First-principles data

gas-phase protonolysis TS for NbI5 + (CH3)2NNH2 → Nb(CH3N(CH3)NH)I4 + HI, on the S = 0 spin surface; ωB97X-D3(BJ); H···I separation in the nascent bond 2.14 angstrom; MBO of the forming H–I bond 0.45